r2SCAN gives La₄Cu₃Si₃I (space group P-6m2, #187) an average volume per atom of 24 Å3/atom.
r2SCAN gives Tb₃Cu₃AlSi₂ (space group Cmc2₁, #36) a ρ of 7.30 g/cm^3, a ΔE vs. competing phases of 41 meV per atom and a DOS at the Fermi level of 0.30 per eV per atom.